DFT results

formula  symmetry  theory  remark  formation energy from the elements [eV/atom]
Sc3InN4  Cmmm  SevenNet-l3i5 (machine-learned potential)  -  -1.4
AlPS2Te2  C2, no. 5  PBE+D3(BJ)  -  -0.3
ZrTaSi2  Pmmm  PW91  doubtful: it includes the strain energy of another functional's geometry  -0.3
ordered In0.25Ga0.75P0.75As0.25  Cm, no. 8  PET-OMat-S (machine-learned potential)  -  -0.3
intermetallic LaMn2Ag3  P6/mmm, no. 191  GGA-PBE  -  0.0
Pb2GaSbO6  P4/mmm, no. 123  GGA-PBEsol  -  -1.4
HfGe2SiO8  Pmmm  GGA-PBE  -  -2.2
PbGeP2  P3m1, no. 156  PET-OMat-S+D3(BJ) (machine-learned potential)  -  0.1
Ge3C  P63mc  PET-OMat-S (machine-learned potential)  -  0.6
ordered ZnS0.6Se0.2Te0.2  C222, no. 21  GGA-PBEsol  -  -0.7
Hg2SnSe2Te  Imm2, no. 44  GGA-PBEsol  -  -0.2
Ba3HfSn2O9 (barium hafnium tin oxide)  Cmmm, no. 65  r²SCAN  -  -2.9